Calculated properties

Task: estimate the r2SCAN meta-GGA result for the (104) surface of Ir4Ge5 (P-4c2) (ending in 2 Ge over Ge).
Answer: work function 4.77 eV

Q: What does r2SCAN meta-GGA give for the (11-21) surface of Sc3O (P63/mcm) (ending in half a plane of O over Sc)?
A: The work function is 3.46 eV.

Task: estimate the r2SCAN meta-GGA result for the (100) surface of Pd5TlAs (P4/mmm) (ending in Pd3As over Pd2Tl).
Answer: work function 4.89 eV

Task: estimate the r2SCAN meta-GGA result for epsilon-InNi(0001) surface (P6/mmm) (Ni₃In-terminated, with 2 In beneath).
Answer: work function 4.58 eV

Task: estimate the r2SCAN meta-GGA result for Cu₂Ga₅Sr(011) surface (Immm) (Sr-terminated, with Ga beneath).
Answer: work function 2.27 eV

Task: estimate the r2SCAN meta-GGA result for MnSiTa(101̄0) surface (P6̄2m) (Ta-terminated, with Si beneath).
Answer: work function 4.05 eV

Q: What does r2SCAN meta-GGA give for AlCa₃O(100) surface (Pm3̄m) (CaAl-terminated, with Ca₂O beneath)?
A: The work function is 3.06 eV.

Task: estimate the r2SCAN meta-GGA result for Ca₃MgSr₄(101) surface (P4/mmm) (Sr-terminated, with Sr beneath).
Answer: work function 2.68 eV